Computed values

Q: What does rev-vdW-DF2 give for ordered Mo₀.₇₅W₀.₂₅S₂ (Pmm2, no. 25) (+1.6% (010) biaxial strain, out-of-plane dimension fixed)?
A: The hole mass (harmonic mean over directions) is 0.642 m_e.

Q: What does DFT-PBEsol give for Ta₂O₅ (Cmmm, no. 65) ((100) in-plane biaxial strain of -2%)?
A: The hole mass (harmonic mean over directions) is 2.054 m_e.

Q: What does DFT-PBEsol give for CaAl₂ZrO₆ (P4/mmm, no. 123)?
A: The hole mass (harmonic mean over directions) is 1.511 m_e.

Q: What does rSCAN give for cotunnite (PbCl2) (Pnma)?
A: The hole mass (harmonic mean over directions) is 1.636 m_e.